Computed values

## lithium niobate-type magnesium titanate, O-site Br (Br_O), 1 in 24
SCAN+rVV10 results
net spin magnetisation per cell: 1 Bohr magnetons
highest spin magnetic moment among all atomic sites: 0.718 Bohr magnetons

## H2CuSe2O6 [P21/c], Bi substituting for Cu, 1 in 4
vdW-DF-cx results
remark: not the ground state
net spin magnetisation per cell: 2 Bohr magnetons
highest spin magnetic moment among all atomic sites: 0.450 Bohr magnetons

## γ-indium monoselenide [R3m], In-site Ta (Ta_In) (site 2 of 2), 1 in 14
r2SCAN+rVV10 results
net spin magnetisation per cell: 2 Bohr magnetons
highest spin magnetic moment among all atomic sites: 1.068 Bohr magnetons

## AuLiS2 [C2/m], S-site P (P_S), 12.5% P
r²SCAN results
net spin magnetisation per cell: 1 Bohr magnetons
highest spin magnetic moment among all atomic sites: 0.344 Bohr magnetons

## MnCaF6 [P312], neutral Mn self-interstitial (Mn_i), 24-atom cell
WC results
net spin magnetisation per cell: 16 Bohr magnetons
highest spin magnetic moment among all atomic sites: 4.169 Bohr magnetons

## Hf2CN4 [P-3m1], Hf-site Bi (Bi_Hf), 1 in 8
WC results
net spin magnetisation per cell: 0.958 Bohr magnetons
highest spin magnetic moment among all atomic sites: 0.144 Bohr magnetons

## Cd9Al2Zn13O24 [P3], far pair
DFT-LDA results
remark: doubtful
net spin magnetisation per cell: 0.000 Bohr magnetons

## cubic inverse perovskite Ca3GeO, Ca-site Zr (Zr_Ca), 1 in 21
GGA-PBEsol results
remark: doubtful: the moment doesn't fit the electron count, so bands are partly filled on this k-mesh
net spin magnetisation per cell: 1.703 Bohr magnetons
highest spin magnetic moment among all atomic sites: 0.541 Bohr magnetons

## L12 Pd3Fe [Pm-3m], Fe-site Ni (Ni_Fe), 12.5% Ni
GGA-PBEsol results
remark: doubtful: the k-mesh, or the interpolation on it, may be too coarse
net spin magnetisation per cell: 30.62 Bohr magnetons

## VNiNa2F7 [Imma], neutral vacancy on the Ni sublattice (v_Ni), 44-atom cell
GGA-PBEsol results
remark: not the ground state
net spin magnetisation per cell: 12 Bohr magnetons
highest spin magnetic moment among all atomic sites: 1.662 Bohr magnetons

## HgEuGeSe4 [Ama2], Ge-site Al (Al_Ge), 1 in 4
GGA-PBEsol results
net spin magnetisation per cell: 27 Bohr magnetons
highest spin magnetic moment among all atomic sites: 6.705 Bohr magnetons

## ZnBeI4 [C2], I-site Se (Se_I), 1 in 24
rVV10 results
remark: doubtful: it relaxed to a cell whose proportions differ from the given one's by over 8%
net spin magnetisation per cell: 1 Bohr magnetons
highest spin magnetic moment among all atomic sites: 0.361 Bohr magnetons

## Cs3PS3 [R3m], neutral vacancy on the Cs sublattice (V_Cs), 28-atom cell
DFT-LDA results
net spin magnetisation per cell: 1 Bohr magnetons
highest spin magnetic moment among all atomic sites: 0.419 Bohr magnetons

## AlCoMn2 [F-43m], Al-site Sb (Sb_Al), 6.25% Sb
r²SCAN results
net spin magnetisation per cell: 130 Bohr magnetons
highest spin magnetic moment among all atomic sites: 3.696 Bohr magnetons

## La2ZrTiO7 [Imma], neutral La-on-Zr antisite, 44-atom cell
GGA-PBEsol results
net spin magnetisation per cell: 1 Bohr magnetons
highest spin magnetic moment among all atomic sites: 0.150 Bohr magnetons

## wolframite-type magnesium molybdate [P2/c], Mo-site Bi (Bi_Mo), 1 in 4
HLE17 results
net spin magnetisation per cell: 1 Bohr magnetons
highest spin magnetic moment among all atomic sites: 0.333 Bohr magnetons

## beta-barium orthotitanate, Ti-site Gd (Gd_Ti), 1 in 4
r²SCAN results
net spin magnetisation per cell: 6 Bohr magnetons
highest spin magnetic moment among all atomic sites: 6.733 Bohr magnetons

## AlIn2N3 [Cm], neutral vacancy on the N sublattice (V_N) (site 6 of 6), 36-atom cell
r²SCAN results
remark: doubtful
net spin magnetisation per cell: 0.331 Bohr magnetons
highest spin magnetic moment among all atomic sites: 0.020 Bohr magnetons

## Al2MnFe [P4/mmm], Fe-site Ni (Ni_Fe), 1 in 8
GAM results
remark: doubtful: the result may owe much to the strain of another method's geometry
net spin magnetisation per cell: 38.71 Bohr magnetons
highest spin magnetic moment among all atomic sites: 3.369 Bohr magnetons

## Ga3InTeSe3 [P3m1], Te-site Bi (Bi_Te), 1 in 4
r2SCAN+rVV10 results
remark: doubtful: the moment doesn't fit the electron count, so bands are partly filled on this k-mesh
net spin magnetisation per cell: 0.556 Bohr magnetons
highest spin magnetic moment among all atomic sites: 0.105 Bohr magnetons

## orthorhombic calcium zirconate, Ca-site Ta (Ta_Ca), 1 in 8
MS-B86bl results
net spin magnetisation per cell: 0.998 Bohr magnetons
highest spin magnetic moment among all atomic sites: 0.521 Bohr magnetons

## Pb2BaF5I [P4/nmm], Pb-site Bi (Bi_Pb) (4-fold site), 1 in 8
LMBJ results
net spin magnetisation per cell: 1 Bohr magnetons
highest spin magnetic moment among all atomic sites: 0.448 Bohr magnetons

## CrTi4C2N3 [R3m], N-site S (S_N) (site 1 of 3), 1 in 12
GGA-PBEsol results
remark: doubtful
net spin magnetisation per cell: 4.44 Bohr magnetons

## Sn3S4Se2, Se-site As (As_Se) in a sheet, 25% As
rSCAN results
remark: doubtful
net spin magnetisation per cell: 0.333 Bohr magnetons
highest spin magnetic moment among all atomic sites: 0.079 Bohr magnetons